{"compound": "TaC", "space_group": "Fm3̄m", "system": "interstitial Ga diffusion", "method": "r2SCAN meta-GGA", "Bader charge of Ga (at the transition state) [e]": 0.70, "magnetic moment of Ga (at the transition state) [μB]": 0, "relaxation volume (at the transition state) [Å³]": 22.3, "shortest Ga-C distance (at the transition state) [Å]": 1.82, "shortest Ga-Ta distance (at the transition state) [Å]": 2.23}
{"compound": "chlorine-doped ZnTe (F-43m) with a dopant concentration of 2.8×10²⁰ atoms/cm³ (1.56% of the tellurium replaced)", "system": "neutral dopants in a periodic supercell, lattice constants fixed at the undoped r2SCAN+rVV10 values, without SOC", "method": "LAK on r2SCAN geometries", "remark": "not checked against measurements", "energy of the conduction valley at L relative to the band edge (undoped host) [eV]": 0.255}
{"compound": "AlCpI2 adsorbed on Al-terminated D023-ZrAl3(110)", "method": "rev-vdW-DF2", "remark": "some starts fell apart, so it may be short-lived", "shortest bond from adsorbate Al to surface Zr [Å]": 2.80, "shortest bond from adsorbate Al to surface Al [Å]": 2.95, "shortest bond from adsorbate I to surface Al [Å]": 2.82, "Al-C bond length within the adsorbate [Å]": 2.15, "longest C-C bond length within the adsorbate [Å]": 1.45, "Al-I bond length within the adsorbate [Å]": 2.83}
{"compound": "pristine Mo(110) slab", "system": "band of the Ta-Cl stretch of Cl bonded to Mo and Ta (mixed with the symmetric Mo-Cl stretch of Cl bonded to three Mo; one mode per cell) at the reacting site after the step TaCl5 → TaCl4* + Cl*, simulation cell of 1.1 nm²", "method": "rev-vdW-DF2", "remark": "the product may have lower forms", "mean length of the stretching bonds [Å]": 2.427}
{"compound": "HfSiO₄", "space_group": "I4₁/amd", "system": "La_Hf center, charge +1, spin 1, about C1 symmetry, nucleus: La with 8 O at 2.31 to 2.46 Å, part of the defect, 4.84 Å from the atom with the most spin", "method": "HSE06 hybrid DFT", "remark": "the defect's images may have set the spin's place; the isotropic part lacks core polarization", "principal ¹³⁹La hyperfine value (smallest in size) [MHz]": 3.70, "principal ¹³⁹La hyperfine value (middle in size) [MHz]": 14.7, "principal ¹³⁹La hyperfine value (largest in size) [MHz]": 17.0}
{"compound": "XeF₂/bixbyite-Y₂O₃(111) (clean surface)", "system": "molecular adsorbate, areal density 0.52 nm⁻²", "method": "ωB97M-V//r2SCAN+rVV10", "remark": "not checked against measurements; at best metastable, as a reacted form is lower in r2SCAN+rVV10", "adsorption energy (negative if bound) [eV]": -0.48}
{"compound": "3C-SiC", "system": "Er_Si center, 1 × 10²⁰ cm⁻³ neutral defects, each with 1 unpaired spin", "method": "r2SCAN + T-matrix and Boltzmann transport", "remark": "this method missed its lab check; leaves out scattering by the defect's spin or reorientation; may not be converged in the phonon mesh", "lattice thermal conductivity at 200 K [W/(m K)]": 186, "lattice thermal conductivity at 400 K [W/(m K)]": 135, "lattice thermal conductivity at 600 K [W/(m K)]": 104}
{"compound": "the aqueous cleavage of the Si-O bond of Si(OH)2F-OSiH3 (a cluster model of SiO2) by HF2⁻", "system": "2 further explicit waters, etchant at 1 mol/L, an alternative to the lowest path found, associative path", "method": "r2SCAN-D4/SMD//B3LYP-D4", "remark": "this method missed its lab check", "Gibbs energy barrier at 25 °C (largest rise from the reactants or any minimum reached first) [kJ/mol]": 30.8}
{"compound": "MgO", "system": "Li_Mg-Li_Mg complex, charge -1, spin 1/2, about C2v symmetry, nucleus: Li with 5 O at 2.02 to 2.19 Å, part of the defect, 2.33 Å from the atom with the most spin, mean of 2 alike", "method": "DD-PBE0 on HSE06 geometries", "remark": "HSE06, which gave the structure, may spread the hole too far", "isotropic ⁷Li hyperfine coupling a [MHz]": -3.19, "axial ⁷Li hyperfine coupling b (A∥ = a + 2b) [MHz]": 2.08, "quadrupole coupling eQVzz/h of ⁷Li [MHz]": -0.07, "net spin on the atom (in its Voronoi cell) [electrons]": 0.000}
{"compound": "amorphous In-Ga-Zn oxide (In:Ga:Zn = 2:3:1)", "system": "O atom (neighbours Ga at 1.87 Å (which has 4 O), In at 2.10 Å (4 O), In at 2.25 Å (6 O); 3.1 Å from the defect) at an O vacancy with one H 3.3 Å away (charge 0; as H on metal; the missing O was bonded to 2 In, 1 Ga and 1 Zn; the metals nearest to the vacant site are In at 1.9 Å, In at 2.0 Å, In at 2.6 Å, In at 2.8 Å and Ga at 3.4 Å)", "method": "r2SCAN meta-GGA", "remark": "a learned potential made the glass; this form is never the stable one in HSE06", "net s spin on the atom (in its PAW sphere) [electrons]": 0.008, "net p spin on the atom (in its PAW sphere) [electrons]": 0.084}
{"compound": "6-cation-layer free-standing (001) slab of α-PbO₂-structured GeO₂ (Pbcn)", "system": "indices based on a 4.3 × 5.3 × 4.8 Å unit cell, 2×1 supercell, coverage of 2 H₂O per 46 Å² on each side", "method": "r2SCAN+rVV10", "remark": "the same calculation in HSE06 missed its lab check; sensitive to the arrangement of H; the k-mesh can miss a band edge", "ionisation energy (from the bulk band edge, mean of both faces) [eV]": 7.62}
{"compound": "Sb_5 on Si(100)-(2×1) fully terminated by H at one H per dimer atom", "system": "lowest-energy geometry found, no chemical reaction with the support", "method": "GGA-PBEsol", "remark": "the same calculation in r2SCAN+rVV10 missed its lab check; rests on an intact structure that is metastable against reacting with the surface", "binding energy per atom against isolated adatoms (positive if bound) [eV]": 1.67, "energy to detach one atom as an isolated adatom [eV]": 1.15, "energy to split into adsorbed clusters of 3 and 2 atoms [eV]": 2.44}
{"compound": "β-Si₃N₄(0001) terminated with 6.0 NH₂ and 6.0 NH groups per nm²", "system": "reaction N-Ti(NH2)2(NMe2)* + NH3 → N-Ti(NH2)3* + HNMe2 (co-reactant's ligand exchange; following N-H* + Ti(NMe2)4 → N-Ti(NMe2)3* + HNMe2 and then N-Ti(NMe2)3* + NH3 → N-Ti(NH2)(NMe2)2* + HNMe2 and then N-Ti(NH2)(NMe2)2* + NH3 → N-Ti(NH2)2(NMe2)* + HNMe2; the grafted Ti is bonded to one NH of the surface), simulation cell of area 1.50 nm²", "method": "HSE06-D3(BJ)//r2SCAN+rVV10 with a CCSD(T) cluster correction", "remark": "r2SCAN+rVV10 missed its lab check on barriers", "activation barrier (from the adsorbed state) [eV]": 1.10, "transition-state energy (relative to the separated reactants) [eV]": 0.55, "reverse barrier (from the adsorbed products) [eV]": 0.47, "overall barrier (largest rise from any state to a later one, desorption included) [eV]": 1.10}
{"compound": "the aqueous cleavage of the Si-O bond of SiF3-OAl(OH)3⁻ (a cluster model of a silicate of Al) by acid hydrolysis with H3O⁺", "system": "3 further explicit waters, etchant at 1 mol/L, associative path", "method": "ωB97M-V/C-PCM//B3LYP-D4", "remark": "this method missed its lab check; the change with temperature is unreliable; the metal has fewer neighbors than in many solids, so may react far more easily than its film; the metal may hold too few waters; forms with a further bridge, which can be much lower, were left out", "log10 of the Eyring rate per bond in s⁻¹ (80 °C, 1 mol/L of etchant)": 5.1, "log10 of the Eyring rate per bond in s⁻¹ (160 °C, 1 mol/L of etchant)": 6.4}
{"compound": "free sheet of graphene", "system": "recoil ejection of C from the surface, kick 25° from the outward normal at a random open azimuth to the C atom, which has 3 C-C bonds to the surface and is outermost, 3.91 nm² cell at 0 K, one trajectory after a recoil of 22.07 eV", "method": "r2SCAN molecular dynamics", "magnetic moment within the C's atomic spheres (at 35.94 fs) [μB]": 1.00, "magnetic moment within the C's atomic spheres (at 44.63 fs) [μB]": 1.03}
{"compound": "low quartz (SiO₂)", "system": "C_Si-Hf_Si complex, charge +1, spin 1/2, about C1 symmetry, nucleus: Si with 4 O at 1.59 to 1.68 Å, 1.68 Å from the atom with the most spin", "method": "PBEsol on HSE06 geometries", "remark": "the isotropic part lacks core polarization", "isotropic ²⁹Si hyperfine coupling a [MHz]": 36.6, "axial ²⁹Si hyperfine coupling b (A∥ = a + 2b) [MHz]": -0.79}
{"compound": "InGaZnO₄ in a low-density amorphous state at 4.75 g/cm³", "system": "O vacancy (charge +1; the missing O was bonded to 2 In and 1 Zn; nearest metals In at 2.1 Å, Zn at 2.4 Å, Zn at 2.8 Å, Zn at 3.7 Å and Ga at 4.0 Å)", "method": "HSE06 on r2SCAN geometries", "remark": "not checked against measurements; a learned potential made the glass; this form is never the stable one in HSE06", "standard deviation of the whole ESR pattern from In, Ga and H hyperfine splittings [mT]": 738.4, "standard deviation of the whole ESR pattern from In, Ga and H hyperfine splittings (without the nucleus that adds most) [mT]": 4.8, "participation ratio of the spin (as a share of a cell of about 170 atoms)": 0.017}
{"compound": "BaF₂(111) surface", "system": "reaction Ba(CH3)2* → Ba vacancy + Ba(CH3)2(g) at a top Ba atom (originally bonded to 7 F), cell area 1.48 nm²", "method": "HSE06-D3(BJ)//r2SCAN+rVV10", "remark": "not checked against measurements", "desorption energy of the etch product [eV]": 5.38}
{"compound": "single In atom adsorbed on clean orthorhombic NiSi(010) (Pnma axes, b shortest)", "method": "RPBE", "remark": "the same calculation in r2SCAN+rVV10 missed its lab check on metal adatoms; probably depends on the cell's size; the thin slab distorts; the surface is metastable, as it has a lower form", "adsorption energy from the free atom (negative if bound) [eV]": -2.624}
{"compound": "an isolated pair of neutral Os and Hg atoms", "system": "lowest electronic state found, the interaction energy over the bare nuclei's repulsion", "method": "scalar-relativistic r2SCAN", "remark": "not checked against measurements", "screening function (1 Å apart)": 0.00389, "screening function (1.1 Å apart)": 0.00270}
{"compound": "gaseous W(OH)", "system": "name: hydroxotungsten", "method": "binary-encounter-Bethe (BEB) theory on G0W0 levels//ωB97X-D3(BJ)", "remark": "not checked against measurements; a ground state's spin is unsure", "total electron-impact ionization cross section at 8 eV [Å²]": 0.321, "total electron-impact ionization cross section at 10 eV [Å²]": 1.42, "total electron-impact ionization cross section at 12 eV [Å²]": 2.52, "total electron-impact ionization cross section at 15 eV [Å²]": 3.96, "total electron-impact ionization cross section at 20 eV [Å²]": 5.84, "total electron-impact ionization cross section at 30 eV [Å²]": 7.90}
{"compound": "N on O's site in amorphous Ga-Zn oxide (Ga:Zn = 2:1)", "system": "at an O site originally bonded to Ga at 1.83 Å, Ga at 1.84 Å, Zn at 2.02 Å", "method": "HSE06 hybrid DFT", "remark": "a learned potential made the glass; not checked against measurements, and a related check on crystals missed; the RPA puts such levels lower in energy; one site in one model", "transition level below conduction band (+1/-1) [eV]": 1.34}
{"compound": "gaseous Mg(NMe2)(OH)", "system": "name: (dimethylamido)(hydroxo)magnesium", "method": "binary-encounter-Bethe (BEB) theory on G0W0 levels//ωB97X-D3(BJ)", "remark": "this method missed its lab check", "peak total electron-impact ionization cross section [Å²]": 13.8}
{"compound": "reaction [WO(OH)₃(H₂O)₂] + H₃PO₄ ⇌ [WO(H₂PO₄)(OH)₂(H₂O)₂] + H₂O in aqueous solution", "system": "ligand, in any protonation state: phosphate", "method": "LC-ωPBE-D3(BJ)/SMD//B3LYP-D4 with no outer waters", "remark": "not checked against measurements, and ωB97M-V/SMD's mean absolute error on binding constants is 9.3 log units", "log10 of the equilibrium constant at 25 °C": 7.6}
{"compound": "monoclinic ZrO2", "space_group": "P21/c", "system": "Cl on O's site next to Mg on Zr's site, charge +3, on the O site with 3 Zr at 2.05 to 2.16 Å, atom: Mg with 5 O at 1.94 to 2.18 Å and 1 Cl at 2.44 Å, part of the defect", "method": "r2SCAN meta-GGA", "Bader charge of Mg (ground state) [e]": 1.68}
{"compound": "reaction IrCl* → Ir* + Cl* on Al/Ir-terminated IrAl(110) precovered with 3.9 I per nm²", "system": "A = 1.02 nm²", "method": "rev-vdW-DF2", "remark": "this method puts whole depositions too far uphill", "reaction energy (each species adsorbed separately) [eV]": 0.26}
{"compound": "anatase TiO2", "space_group": "I41/amd", "system": "N on O's site next to N on O's site, charge +1, spin 1/2, about Cs symmetry", "method": "r2SCAN on HSE06 geometries", "remark": "this charge is never the stable one", "net spin on all the N atoms [electrons]": 0.66, "net spin on all the O atoms [electrons]": 0.08, "net spin on all the Ti atoms [electrons]": 0.26}
{"compound": "reaction NH3* + F* → NH2* + HF* on Ru(0001) precovered with 13.8 O per nm²", "system": "A = 1.02 nm²", "method": "rev-vdW-DF2", "remark": "not checked against measurements; the layer rearranges into a higher form than its reference, and a lower one may exist", "reaction energy (each species adsorbed separately) [eV]": -0.29}
{"compound": "Co on Si's site near the interface of pseudomorphic Si0.75Ge0.25 on Si(001)", "system": "2.1 Å into the Si0.75Ge0.25 from interface 1, at a site bonded to 4 Si", "method": "TASK", "remark": "one site in one model; not converged with the cell's size", "effective correlation energy U (charge 0) [eV]": 0.26}
{"compound": "a-InGaZnO (In:Ga:Zn = 4:1:1)", "system": "In atom (with a share of the trapped electrons; neighbours O at 2.10, 2.14 and 2.41 Å; nearest metal Zn at 2.80 Å; 1.52 Å from the defect) at an O vacancy (charge 0; the missing O was bonded to 3 In and 2 Zn; nearest metals In at 1.5 Å, In at 2.3 Å, In at 2.4 Å, Zn at 2.4 Å and Zn at 2.5 Å)", "method": "HSE06 on r2SCAN geometries", "remark": "such values missed their lab check, which had only other elements; a learned potential made the glass", "quadrupole coupling C_Q of ¹¹⁵In [MHz]": 437, "field-gradient asymmetry η": 0.53}
{"compound": "isolated Pt adatom on the bare RuAl(110) surface", "method": "transition-state theory on r2SCAN+rVV10 with rev-vdW-DF2's prefactor", "remark": "this method missed its lab check on barriers; the program warned about an electronic state; the slab's magnetism may be an artefact", "rate per path of hopping in the easiest direction (25 °C) [s⁻¹]": 85, "rate per path of hopping in the easiest direction (100 °C) [s⁻¹]": 10000, "rate per path of hopping in the easiest direction (250 °C) [s⁻¹]": 2.4e+06, "rate per path of hopping in the easiest direction (400 °C) [s⁻¹]": 4.9e+07}
{"compound": "hydroxylated monoclinic HfO2(-111), with 2.3 terminal OH and 2.3 bridging OH per nm²", "system": "band of the O-H stretch of hydrogen-bonded OH bonded to two Hf (the 3rd highest in wavenumber of 3 such; one mode per cell) at the reacting site after the step O-H* + TaCl5 → O-TaCl4* + HCl, 1.3 nm² cell", "method": "GGA-PBEsol", "remark": "not checked against measurements; the product may have lower forms", "infrared intensity (per cell, field normal to the surface) [km/mol]": 30}